Simulation summary

Task: estimate the PBE result for the (11-20) surface of WMoB4 (R3m) (4.5 Å film) (remark: doubtful: it includes the strain energy of another functional's geometry).
Answer: surface energy σ 3.00 J/m²

Q: What does SCAN give for the (100) CdSb-type zinc monoarsenide surface (8.6 Å film) (remark: doubtful: it includes the strain energy of another functional's geometry)?
A: The surface energy σ is 0.58 J/m².

Q: What does SCC-DFTB (tight binding) give for the (111) surface of Ag (Fm-3m) (9.6 Å film)?
A: The surface energy σ is 1.07 J/m².
Experiment gives Ag (Fm-3m) a mean surface energy of 1.14 J/m² (crystal-vapour).

Q: What does PET-MAD-S 1.6 (machine-learned potential) give for the (001) clinopyroxene magnesium metagermanate surface (C2/c, monoclinic) (5.1 Å film)?
A: The surface energy σ is 1.29 J/m².

Q: What does PET-OMat-S (machine-learned potential) give for the (001) rutile vanadium dioxide surface (6.8 Å film)?
A: The surface energy σ is 1.52 J/m².

Task: estimate the MACE-MPA-0 (machine-learned potential) result for the (110) rutile iridium oxide surface (12.6 Å film).
Answer: surface energy σ 1.30 J/m²

Q: What does r²SCAN give for the (112̄0) AsGaInSb surface (P3m1, trigonal) (6.4 Å film) (remark: doubtful: it includes the strain energy of another functional's geometry)?
A: The surface energy σ is 0.37 J/m².

Task: estimate the PBEsol result for the (112̄0) F₄PbSr surface (R3̄m, rhombohedral) (6.2 Å film).
Answer: surface energy σ 0.45 J/m²

Task: estimate the MACE-MPA-0+D3(BJ) (machine-learned potential) result for the (100) orthorhombic zinc germanium nitride surface (Pna2₁, orthorhombic) (13.6 Å film).
Answer: surface energy σ 1.90 J/m²

Task: estimate the LDA (VWN) result for the (001) BIn₂ surface (Pnnm, orthorhombic) (9.5 Å film) (remark: doubtful: it includes the strain energy of another functional's geometry).
Answer: surface energy σ 1.00 J/m²

Q: What does rSCAN give for the (110) zinc-blende magnesium selenide surface (F4̄3m, cubic) (10.5 Å film) (remark: doubtful: it includes the strain energy of another functional's geometry)?
A: The surface energy σ is 0.53 J/m².

Task: estimate the r²SCAN result for the (100) surface of In2GaTe3 (Immm) (8.7 Å film) (remark: doubtful: it includes the strain energy of another functional's geometry).
Answer: surface energy σ 0.34 J/m²

Task: estimate the PBE result for the (010) surface of PtPdSi2 (P21/m) (3.6 Å film).
Answer: surface energy σ 1.14 J/m²

Q: What does PBEsol give for the (100) Al₃As₅In₂ surface (Imm2, orthorhombic) (8.3 Å film)?
A: The surface energy σ is 0.68 J/m².

Q: What does PBE give for the (100) CoSi₂TiZr surface (I4̄m2, tetragonal) (3.8 Å film)?
A: The surface energy σ is 1.65 J/m².

Task: estimate the MACE-MPA-0 (machine-learned potential) result for the (112̄0) AsGaILi surface (R3m, rhombohedral) (10.4 Å film).
Answer: surface energy σ 0.31 J/m²